First-principles data

[ωB97M-V//ωB97X-D3(BJ)] gas-phase dissociation HfCp2F⁻ → HfCpF + Cp⁻ (remark: not checked against measurements; spin-contaminated): ΔE_diss(0 K) = 2.80 eV
[B3LYP-D4/C-PCM] the aqueous cleavage of the Al-N bond of Al(OH)2(H2O)-NHAl(OH)2(H2O) (a cluster model of AlN) by two HF, 3 further explicit waters, etchant at 1 mol/L, its parts already together, a path on which the metal first binds the new group (remark: this method missed its lab check; rough, as its top isn't a saddle; the metal has fewer neighbors than in many solids, so may react far more easily than its film; the metal may hold too few waters; ωB97M-V's barriers on metals are below measured ones; forms with a further bridge, which can be much lower, were left out): rise in G at 25 °C evaluated between the same two points as the ωB97M-V barrier = 50.8 kJ/mol